cubic MgPo [F-43m] by HSEsol -> formation energy -0.75 eV/atom
rhombohedral CoSiO3 [R-3], double counting: following, kelvin: 600 by PBEsol+DMFT at 600 K, paramagnetic -> paramagnetic DFT+DMFT gap 4.6 eV, maximum persistent local magnetic moment along one axis in the paramagnetic state (DMFT) 2.9 μ_B, maximum DMFT instantaneous local moment √⟨m_z²⟩ 2.90 μ_B
hexagonal LaHSe [P-6m2] by r²SCAN -> formation energy -1.74 eV/atom
orthorhombic intermetallic YNiIr [Imma] by r²SCAN -> theoretical density 11.46 g cm⁻³, energy above the lowest-energy combination of other phases -34 meV per atom, E_coh 5.97 eV/atom, electronic DOS g(EF) 0.80 per eV per atom